Calculated properties

compound  space group  system  theory  remark  ionization energy [eV]
AlSiO₃  -  film, in (101̄0) orientation,, about 8 Å thick (on the ordered crystal's own axes), with Te for the outermost O  N12-SX  -  3.74
CrTl₂NaCl₆  P3̄m1  (101̄0) facet, 6.0 Å film  PBEsol  -  5.66
MoWS₃Se  P2/m  freestanding sheet, 1 layer  HSE12s  doubtful  5.84
HgCu₂SiSeTe₃  Cm  (010) facet, 4.3 Å film  r2SCAN+SOC  doubtful: the cells may differ in a second way, such as a distortion that only some of them made, so their differences needn't come from the stated change  5.41